Simulation summary

- Ni3Pd2In8 [Cmmm]: r2SCAN plasma energy ħω_p 6.00 eV, root-mean-square Fermi velocity 8.19 ×10⁵ m/s, ρ·λ 11.7 ×10⁻¹⁶ Ω m², smallest principal plasma frequency 5.73 eV, largest principal plasma frequency 6.41 eV, resistivity × MFP along the best axis 10.2 ×10⁻¹⁶ Ω m²
- monoclinic P4ON6 [Pc]: r2SCAN shifted to the HSE06 gap principal index of refraction at λ = 589 nm with vibration direction 51° from c 1.81, refractive index n along [010] at λ = 589 nm 1.83, refractive index at 589 nm in a direction 33° from the a axis 1.90
- monoclinic Bi3AsSe3 [P2_1/m]: r2SCAN+rVV10 CBM effective mass 0.23 m_0
- cubic NaSrRhH6 [F-43m]: r2SCAN calculated VBM–CBM gap 3.50 eV
- rhombohedral Sr4Pd2Pt [R-3m]: r2SCAN resistivity–mean free path product along the worst axis 35.9 ×10⁻¹⁶ Ω m², current spin polarization 29 %
- SrCaZnSbP [Cmc21]: r2SCAN+rVV10 shear modulus 30.5 GPa, elastic modulus 74.7 GPa, negative ratio of transverse to axial strain 0.22, crystal density 4.24 g/cm³, bulk modulus B 43.7 GPa, elastic anisotropy index Aᵁ 0.24
- CrB-type ThRh: r2SCAN bulk modulus 119 GPa
- rhombohedral ScTa6Cl18 [R-3]: r2SCAN electric field gradient V_zz at Sc -0.32 ×10²¹ V/m², EFG asymmetry parameter η at the Sc site 0.00, absolute value of the nuclear quadrupole coupling constant of scandium 1.71 MHz, highest pure quadrupole resonance frequency of scandium 0.366 MHz, electric field gradient V_zz at Ta -13.4 ×10²¹ V/m², EFG asymmetry parameter η at the Ta site 0.03
- monoclinic Rb2LiCrI6 [C2/m]: r2SCAN+U+rVV10 energy above the convex hull 7 meV per atom, crystal density 4.42 g/cm³, heat of formation with spin-orbit effects included -1.171 eV per atom
- tetragonal FeCoIr2 [P4/mmm]: r2SCAN mean atoms-in-molecules (AIM) charge on Fe 0.81 e, mean atoms-in-molecules (AIM) charge on Co 0.48 e, mean atoms-in-molecules (AIM) charge on Ir -0.64 e
- monoclinic Zn2Sb [C2/m]: r2SCAN D(E_F) with spin-orbit interaction 0.32 per eV per atom
- cubic Na6VBr8 [Fm-3m]: r2SCAN+U+rVV10 CBM effective mass 1.70 m_0